MACE-MPA-0 (machine-learned potential) predicts that a neutral Ni-site vacancy (V$_\text{Ni}$) (next to 4 Mn and 8 Ni) in Mn$_2$PtNi$_5$ (space group P4/mmm) (32-atom simulation cell, with respect to the elemental phases) has a formation energy of 1.73 eV.

PBEsol predicts that the alpha-iron(111) surface (film thickness 5.6 Å) has a largest spin moment on one atom of 2.824 μB.

LDA predicts that a Ti atom occupying a Mo lattice site (Ti$_\text{Mo}$) (6-fold site) in Nb$_3$Mo$_3$Al$_2$C$_4$ (space group P$\bar{3}$m1) (with 11.1% titanium) has a density of states within about 0.4 eV of the Fermi level of 0.428 states/eV per atom.

PET-OMAD-S (machine-learned potential) gives AuZnP$_3$ (space group C2/m) a bulk modulus of 75 GPa.

WC predicts that the delta-TaNi$_3$(100) surface (film thickness 8.4 Å) has a density of states within about 0.2 eV of the Fermi level of 0.663 states/eV per atom.

r2SCAN+rVV10 predicts that a neutral Al vacancy (next to 2 As and 2 P) in Al3PAs2 (space group Imm2) (30-atom cell, from the pure elements) (remark: doubtful: it includes the strain energy of another functional's geometry) has a formation energy of 5.34 eV.

LAK predicts that W substituting for V in GaVC2 (space group R3m) (1 in 7) has a calculated widest gap near the Fermi level of 0.604 eV and a calculated gap between filled and empty levels of 0.000 eV.

LDA predicts that a two-dimensional crystal of SiH (space group P$\bar{3}$m1) (4 monolayers) has a cleavage energy of 0.15 J/m².

PBE gives HfGeN$_2$O (space group Cc) (remark: doubtful) a hole mass (harmonic mean over directions) of 2.811 m_e.

SCAN gives the rutile-type calcium bromide(001) surface (space group P4$_2$/mnm) (film thickness 6.6 Å) an ionization potential of 6.49 eV.

PBE predicts that the InGaSb$_2$(010) surface (space group Cm) (film thickness 5.8 Å) has a surface energy of 0.16 J/m².

PBEsol gives Sr substituting for K (site 1 of 2) in KAuC2N2 (space group R-3) (1 in 6) (remark: doubtful: it includes the strain energy of another functional's geometry) a substitution energy of -0.96 eV.

PBEsol gives SnSi$_2$GeO$_8$ (space group Pmmm) a density of 5.533 g/cm³, a mean distance to the nearest neighbour of 1.840 Å, a lattice constant a of 2.867 Å, a lattice constant b of 6.264 Å, a lattice constant c of 6.274 Å and a mean distance from Si to its 6 nearest neighbours of 1.857 Å.

AM05 gives CoNiSi$_4$ (space group R$\bar{3}$m) a density of states within about 0.4 eV of the Fermi level of 0.187 states/eV per atom.

PBE0 predicts that YSc$_2$In$_2$N$_5$ (space group Immm) has a calculated widest gap near the Fermi level of 2.677 eV and a calculated gap between filled and empty levels of 2.677 eV.

PBE gives the Hf$_4$N$_3$(100) surface (space group I4/mmm) (film thickness 6.8 Å) a density of states within about 0.2 eV of the Fermi level of 0.556 states/eV per atom.

MACE-MPA-0 (machine-learned potential) gives PdNi (space group R$\bar{3}$m) a volume of 13.3 Å³ per atom.

HSE06@PBE gives Mo$_4$SSe$_7$ (space group Cm) a calculated band gap of 1.29 eV.

PBE predicts that the Fe$_4$CoNi$_2$(0001) surface (space group R$\bar{3}$m) (film thickness 17.2 Å) has a net magnetic moment of 2.01 μB per atom.

PBEsol predicts that ScBiGa$_2$O$_6$ (space group R3) (remark: doubtful) has a mean electron effective mass of 0.67 electron masses.

MACE-MPA-0 (machine-learned potential) predicts that an Al atom occupying a Zn lattice site (Al$_\text{Zn}$) (site 1 of 3) in Hg$_2$Zn$_3$S$_2$Te$_3$ (space group Cm) (substitution level 1/9) has a substitution energy of 0.27 eV.

PBE+D3(BJ) predicts that a sheet of HfSn2Se6 (space group C2/m) (2 layers) has an ionization potential of 5.81 eV.

RPBE predicts that a neutral Ge-site vacancy (V$_\text{Ge}$) in germanium(IV) sulfide (space group I$\bar{4}$2d) (24-atom cell, Ge-rich growth conditions) (remark: doubtful: it includes the strain energy of another functional's geometry) has a formation energy of 3.16 eV.

TPSS predicts that Cu$_2$ZnPbS$_4$ (space group I$\bar{4}$) (remark: doubtful: the average over energy may be far from the value at the Fermi level itself, and can even change the other way) has a density of states within about 0.4 eV of the Fermi level of 0.340 states/eV per atom.